DFT results

DFT (r2SCAN) predicts that C at the Σ13 (431)[-111] symmetric tilt grain boundary in fcc Cu (one solute atom per 0.98 nm²) (remark: not checked against measurements) has an E_seg^FS of an interstitial solute from bulk Cu, solute kept at its as-cleaved position (negative = bound) of -0.51 eV.
DD-PBE0 on HSE06 geometries predicts that carbon incorporated on the oxygen sublattice in β-gallia (No. 12) (charge +3, spin 1/2, on the O site with 3 Ga at a mean 1.91 Å, about C1 symmetry, nucleus: Ga with 5 O at 1.90 to 2.01 Å, 3.41 Å from the atom with the most spin) (remark: this charge is never the stable one) has a ⁶⁹Ga quadrupole coupling constant of 31.2 MHz and an atomic spin population (Voronoi partitioning) of 0.005 electrons.
ωB97X-D3(BJ) predicts that gaseous Ni(N2) (name: (dinitrogen)nickel) has a Ni Hirshfeld charge of 0.04 e and a Hirshfeld charge on the dinitrogen ligand of -0.04 e.
DFT-PBEsol predicts that antipolar orthorhombic (Pbca) HfO2 with Gd on 6.25% of the cation sites and compensating vacancies on 1.56% of the O sites (stress-free, one quasi-random Hf30Gd2O63 cell) (remark: not checked against measurements) has a relative energy (polar Pca2_1 phase = 0) of -11.1 meV per formula unit.
DFT-PBEsol predicts that the band of the Si-H stretch of SiH bonded to Cl and two Ge (one mode per cell) at the reacting site before the step Cl* + H* → HCl(g) (with both atoms from the first of two neighbouring top atoms that aren't dimerised (SiH-Cl and SiH-H); each site atom also has an outer H) on otherwise H-covered Ge(001)-2×1, with its top layer of Si (2.6 nm² cell) has a vibrational frequency in the harmonic approximation of 2048 cm^-1.
r²SCAN+rVV10 predicts that the band of the symmetric C-H stretch of CH3 bonded to C (3 modes per cell) at the reacting site after the step O-H* + Hf(NEtMe)4 → O-Hf(NEtMe)3* + HNEtMe on α-cristobalite SiO₂(101) surface with 4.9 single silanol groups per nm² (A_cell = 1.6 nm²) (remark: not checked against measurements; the product may have lower forms) has an IR intensity per cell with the field normal to the surface of 4.9 km/mol.
PBEsol ΔSCF on r²SCAN+rVV10 geometries predicts that a surface Hf atom (bonded to 6 O, and to N of the adsorbate; 1.4 Å below the adsorbate-free surface's top heavy atom) beside intact adsorbed Zr(NMe2)4 on a-HfO₂ (6.7 OH/nm²) (surface concentration Γ = 0.84 nm⁻²) (remark: its lab check passed, but had no case like this; one small patch, and a learned potential made the glass; its calibration, in a metal, may not carry over; at best metastable, as a reacted form is lower; a bond of the surface opens; less sure for a transition metal in a compound) has a Hf 4f7/2 binding energy (referenced to the vacuum level of the adsorbate-free surface, calibrated to one measured line) of 20.66 eV.
PBEsol ΔSCF on r²SCAN+rVV10 geometries predicts that a Cl atom (bonded to Al of the surface) of reacted SiMe3Cl (split into C3H9Si (on Al and N) and Cl (on Al)) on bare AlN(10-10) (coverage 1.08 per nm²) (remark: not checked against measurements; other products may be lower) has a Cl 2p3/2 BE shift (ref. Si-bonded Cl in TMCS gas) of -1.78 eV.
r²SCAN+rVV10 gives the nonpolar orthorhombic Pbcn polymorph of HfO₂ at an Fe cation fraction of 6.25% and a compensating O-vacancy site fraction of 1.56% (fully relaxed Hf₃₀Fe₂O₆₃ supercell, one special quasi-random structure) a mean net Bader charge of Fe of 1.88 e, a mean net Bader charge of Hf of 2.73 e and a mean net Bader charge of O of -1.36 e.
HSE06 on r²SCAN+rVV10 geometries predicts that a free-standing (112)-oriented anatase TiO₂ film (I41/amd, 6 cation layers thick) (+2% in-plane biaxial strain, unpassivated) (remark: not checked against measurements; the k-mesh can miss a band edge) has an energy from the valence band maximum to the vacuum level (average of both surfaces) of 8.90 eV, an E_ea averaged over the two sides of 5.07 eV and a theoretical band gap E_g (counting any surface states) of 3.83 eV.
HSE06 on r²SCAN geometries gives an O atom (bonded to 2 Ga and 1 Zn; 3.58 Å from the defect) at an O vacancy holding two H (charge 0; as two H on metals; the missing O was bonded to 2 In, 1 Ga and 1 Zn; nearest metals In at 2.0 Å, Ga at 2.3 Å, In at 2.5 Å, Zn at 2.5 Å and Zn at 3.4 Å) in InGaZnO₄ (amorphous, low density, 4.75 g/cm³) (remark: such values missed their lab check; a learned potential made the glass) a ¹⁷O QCC (C_Q) of 5.49 MHz.
LAK + Boltzmann transport with a constant mean free path predicts that SnTa3S6 (P63/mcm) (r2SCAN structure) (remark: the same calculation in r2SCAN missed its lab check; so anisotropic that a polycrystal's value can lie far from the mean) has a 1/(e·abs(mean R_H)) at 295 K of 0.507 ×10²² cm⁻³ and a Hall mobility at 295 K divided by the mean free path in nm of 3.23 cm²/(V s).
ωB97M-V without VV10//ωB97X-D3(BJ) predicts that gaseous MoO(acac) (name: (acetylacetonato)oxomolybdenum) (remark: a ground state's spin is unsure) has a μ_tot of 5.12 D.
DFT (r2SCAN) predicts that Pca2₁ HfO₂ with Zr on 25% of cation sites, the dopants filling neighbouring cation planes one after another along a (stress-free Hf₂₄Zr₈O₆₄ supercell, uniform polarization switching with interchange of the polar and nonpolar layers) (remark: not checked against measurements) has an energy of the switched state relative to the initial state, with the dopant sites unchanged of 0.0 meV per formula unit and a c-axis spontaneous polarization, half the polarization change on switching of 52.2 μC/cm².
detailed balance with unit sticking on RPBE//rev-vdW-DF2 predicts that HCHO adsorbed on Al-terminated γ-TiAl(110) (remark: the same calculation in rev-vdW-DF2 missed its lab check on binding energies) has a log10(k_des/s⁻¹) at 200 °C of 5.2, a log10(k_des/s⁻¹) at 300 °C of 7.3 and a log10(k_des/s⁻¹) at 400 °C of 8.8.
DFT (r2SCAN) gives a Ga atom (bonded to 4 O; 2.46 Å from the defect) at interstitial H (charge +1; as a hydroxyl; nearest metals Ga at 2.5 Å, Ga at 2.5 Å, Zn at 2.6 Å, Zn at 2.9 Å and Ga at 3.1 Å) in amorphous Ga-Zn oxide (Ga:Zn = 5:1) (remark: such values missed their lab check; a learned potential made the glass) a C_Q (e²qQ/h) of ⁷¹Ga of -25.2 MHz and a η (EFG) of 0.72.
ωB97X-D3(BJ) gives gaseous SrCl2⁺ (doublet, cation of: strontium dichloride) a harmonic frequency 1 of 3 (lowest to highest) of 219 cm^-1, a harmonic frequency 2 of 3 (lowest to highest) of 229 cm^-1 and a harmonic frequency 3 of 3 (lowest to highest) of 325 cm^-1.
DFT (LDA) gives polar orthorhombic (Pca21) Hf0.5Zr0.5O2 with Y on 12.5% of the cation sites and Ta on 12.5% of the cation sites (stress-free, one quasi-random Hf12Zr12Y4Ta4O64 cell, uniform polarization reversal with oxygen crossing the cation planes, through Pbcm) (remark: not checked against measurements) a transition-state energy for polarization switching, relative to the initial polar state of 136.8 meV per formula unit, an energy of the switched state relative to the initial state, with the dopant sites unchanged of 0.0 meV per formula unit and a c-axis spontaneous polarization, half the polarization change on switching of 66.8 μC/cm².
r²SCAN + T-matrix and Boltzmann transport gives yttrium incorporated on the tin sublattice in rutile stannic oxide (defect charge -1, concentration 1e20 cm⁻³, carrier-phonon scattering not included) (remark: this method missed its lab check on dopants that give free carriers; the defect's scattering is probably a little low) an average phonon-defect scattering rate at 1.5 THz due to force-constant changes only of 0.73 ns⁻¹, an average phonon-defect scattering rate at 2 THz due to force-constant changes only of 20 ns⁻¹, an average phonon-defect scattering rate at 3 THz due to force-constant changes only of 37 ns⁻¹, an average phonon-defect scattering rate at 4 THz due to force-constant changes only of 36 ns⁻¹, an average phonon-defect scattering rate at 6 THz due to force-constant changes only of 53 ns⁻¹ and an average phonon-defect scattering rate at 8 THz due to force-constant changes only of 59 ns⁻¹.
DFT (r2SCAN) predicts that a hydrogen interstitial defect in wurtzite beryllia (No. 186) (lowest formation energy configuration for each q) (remark: not checked against measurements) has a lowest of the three principal elastic dipole components, charge +1, Fermi level pinned to the VBM (positive = lattice dilation) of 3.3 eV, an elastic dipole tensor, middle principal component, q = +1, E_F at VBM, positive if the defect expands the lattice of 3.3 eV and a largest principal value of the elastic dipole tensor in charge state +1 with the Fermi level at the VBM (positive for lattice expansion) of 13.0 eV.
hybrid DFT (HSE06) predicts that La-substituted Si site in an a-SiO₂ stack with Mo(110) electrodes on both sides and 1.8 more O per square nanometre (7.2 angstrom from the electrode's outer atomic plane at interface no. 1, inside non-crystalline SiO₂, bonding partners 4 O, 8.9×10¹³ per square centimetre) (remark: one site in one model; includes a wider rearrangement of the stack; a hybrid's energy for a metal is a doubtful reference; not checked against measurements) has a formation energy at the electrode's Fermi level (against double hcp La and Si) of -1.22 eV.
DFT (r2SCAN) gives an O atom (bonded to 1 In and 2 Ga; 3.55 Å from the defect) at interstitial H (charge -1; as a hydroxyl; nearest metals Ga at 2.4 Å, Ga at 2.5 Å, In at 2.7 Å, In at 2.7 Å and Ga at 2.7 Å) in amorphous In-Ga oxide (In:Ga = 1:1) (remark: such values missed their lab check; a learned potential made the glass; metals trap two of the electrons, and in HSE06 such forms are almost never as stable as charge +1; includes a lasting rearrangement of the glass) a ¹⁷O QCC (C_Q) of 4.83 MHz and a η (EFG) of 0.56.
r²SCAN-D4//PBE0-D3(BJ) predicts that the gas-phase reaction TaCl5(NHMe2) → TaCl5 + HNMe2 (remark: not checked against measurements) has an enthalpy of bond dissociation at 298 K of 118.4 kJ/mol.
DFT-PBEsol predicts that TiO₂ in its anatase form ((001) film coherently strained to CaRuO₃, space group I41/amd) (remark: not checked against measurements) has a strain energy with respect to the stress-free structure of 6.3 meV per formula unit, a mean biaxial stress (negative if compressive) of 2.9 GPa and an in-plane biaxial strain (tensile positive) of 1.03 %.